Relaxed structures from a DFT study of these cases:
- bulk wurtzite Al0.67Sc0.33N; ordered alloy with zigzag chains of the rarer cation, stress-free
- bulk fcc Pt; stress-free
- a shorted capacitor of wurtzite Al0.67Sc0.33N (0001) between Pt(111) electrodes; 8 cation planes thick, ordered alloy with zigzag chains of the rarer cation, fcc Pt strained to fit the film, abrupt single-domain model

They can include metastable forms, forms that only their symmetry keeps from distorting, and reference structures, such as a clean host or a free molecule. Many lattices were held, and may come from another functional. Learned potentials proposed many of the starting structures, and made any amorphous part.

A periodic stack of film and electrode (32 Al, 49 N, 40 Pt and 16 Sc atoms), relaxed in r2SCAN+rVV10 with its third lattice vector free:
137
Lattice="5.6364 0 0 0 9.8101 0 1.4976 -0.8448 31.5627" pbc="T T T"
N 5.543 0.045 1.941
N 2.95 1.822 1.856
N 0.133 3.176 1.864
N 0.132 6.72 1.861
N 2.947 8.079 1.856
N 2.73 4.95 1.954
Sc 1.973 0.047 2.37
Al 4.739 1.707 2.433
Al 1.925 3.286 2.438
Sc 4.792 4.948 2.387
Al 1.924 6.613 2.436
Al 4.739 8.192 2.425
N 4.67 1.808 4.315
N 1.858 3.185 4.323
N 1.856 6.718 4.321
N 4.669 8.091 4.305
N 2.064 0.05 4.518
N 4.884 4.945 4.55
Sc 5.62 0.044 4.892
Al 2.89 1.728 4.929
Al 5.711 3.248 4.925
Sc 2.796 4.951 4.906
Al 5.704 6.647 4.914
Al 2.891 8.18 4.917
N 2.975 1.828 6.811
N 5.799 3.133 6.802
N 5.786 6.759 6.785
N 2.974 8.086 6.793
N 5.544 0.043 7.032
N 2.729 4.957 7.075
Sc 2.002 0.048 7.346
Sc 4.876 4.944 7.281
Al 1.921 3.241 7.447
Al 1.911 6.677 7.411
Al 4.738 8.172 7.442
Al 4.74 1.722 7.455
N 4.659 1.817 9.339
N 1.857 3.158 9.332
N 1.831 6.788 9.275
N 4.653 8.06 9.322
N 4.977 4.93 9.391
N 2.062 0.049 9.479
Sc 2.859 4.992 9.612
Sc 5.621 0.031 9.862
Al 2.871 1.71 9.945
Al 5.715 3.268 9.94
Al 5.708 6.607 9.923
Al 2.876 8.195 9.921
N 2.932 5.374 11.658
N 2.893 1.721 11.829
N 5.719 3.113 11.84
N 5.772 6.725 11.81
N 2.948 8.141 11.809
N 5.512 0.023 12.048
Sc 1.948 -0.012 12.41
Al 1.877 6.743 12.414
Al 4.715 8.141 12.437
Al 4.652 1.678 12.469
Sc 4.83 4.913 12.465
Al 1.759 2.964 12.617
N 2.79 4.468 12.683
N 1.84 6.62 14.299
N 4.653 7.977 14.327
N 4.547 1.732 14.362
N 1.696 2.89 14.479
N 2.035 -0.121 14.566
N 4.889 4.863 14.706
Sc 2.737 4.761 14.804
Sc 5.585 -0.036 14.863
Al 2.812 1.534 15.044
Al 5.593 3.127 15.049
Al 5.71 6.554 14.978
Al 2.876 8.039 14.963
N 2.955 7.923 16.842
N 2.893 1.645 16.915
N 5.69 3.026 16.922
N 5.79 6.662 16.85
N 5.479 -0.065 17.009
N 2.649 4.798 17.096
Sc 4.774 4.864 17.353
Sc 1.926 -0.143 17.477
Al 4.672 1.57 17.536
Al 1.852 3.109 17.49
Al 1.903 6.508 17.5
Al 4.722 8.072 17.468
Pt 2.898 4.922 19.699
Pt 5.73 0.022 19.844
Pt 1.507 7.383 19.844
Pt 1.511 2.473 19.889
Pt 4.325 2.456 19.884
Pt 5.732 4.928 19.915
Pt 4.34 7.385 19.852
Pt 2.928 0.016 19.957
Pt 1.513 4.112 22.146
Pt 4.293 4.127 22.121
Pt 2.902 6.535 22.113
Pt 5.717 1.642 22.165
Pt 2.907 1.66 22.187
Pt 5.728 6.568 22.164
Pt 1.486 9.013 22.168
Pt 4.329 8.992 22.182
Pt 4.317 0.835 24.398
Pt 1.494 0.868 24.414
Pt 2.92 3.304 24.379
Pt 5.729 3.314 24.365
Pt 1.502 5.745 24.379
Pt 4.31 5.768 24.395
Pt 2.917 8.197 24.377
Pt 5.741 8.197 24.4
Pt 5.68 0.015 26.599
Pt 2.94 0.086 26.617
Pt 4.379 2.442 26.582
Pt 2.865 4.913 26.588
Pt 5.761 4.991 26.605
Pt 1.567 7.34 26.585
Pt 1.517 2.501 26.66
Pt 4.338 7.403 26.662
Pt 4.333 4.104 28.626
Pt 1.509 9.001 28.628
Pt 5.838 1.518 28.939
Pt 3.022 1.782 28.946
Pt 3.014 6.424 28.935
Pt 5.836 6.679 28.945
Pt 6.986 4.079 29.013
Pt 4.166 8.984 29.016
N 6.121 1.053 30.957
N 3.303 2.256 30.959
N 3.3 5.955 30.953
N 6.12 7.155 30.959
N 3.661 -0.8 31.125
N 6.479 4.103 31.123
Sc 1.505 -0.8 31.293
Sc 4.326 4.105 31.297
Al 4.377 0.868 31.541
Al 1.559 2.438 31.547
Al 1.559 5.768 31.542
Al 4.374 7.341 31.542
